According to r2SCAN meta-GGA, CuSe3Y4 (I4/mmm, No. 139) has a reflectance (450 nm) of 28 %, a reflectance (550 nm) of 33 %, a reflectance (633 nm) of 39 % and a reflectance (650 nm) of 40 %.

According to r2SCAN meta-GGA, BiP2Sc6Se3 (C2/m, No. 12) has an interband ε2 (0.5 eV) of 16, an interband ε2 (0.75 eV) of 33, an interband ε2 (1 eV) of 12, an interband ε2 (1.25 eV) of 7.7, an interband ε2 (1.5 eV) of 8.3 and an interband ε2 (2 eV) of 7.5.

At the r2SCAN meta-GGA level, Au2F8La (I422, No. 97) shows a mean spins with what they induce (Au) of 0.50 μB.

According to r2SCAN meta-GGA, BiIrO6Ra2 (Fm-3m, No. 225) has a magnetic moment of 0.20 μB/atom.

According to r2SCAN meta-GGA, Ga3Mg2Rh2 (C2/m, No. 12) has an interband ε2 (3 eV) of 12 and an interband ε2 (5 eV) of 6.7.

According to r2SCAN meta-GGA, Ag2CrS6Ti2 (C2/m, No. 12) has a hole mass (along b) of 0.82 m_e and a hole mass (along a) of 8.4 m_e.

At the HSE06 hybrid DFT level, monoclinic CoLa2MnO6 shows a calculated band gap of 2.45 eV.

According to HSE06 hybrid DFT, CrBr2·2H2O (C2/m) has a calculated least direct gap of 2.95 eV.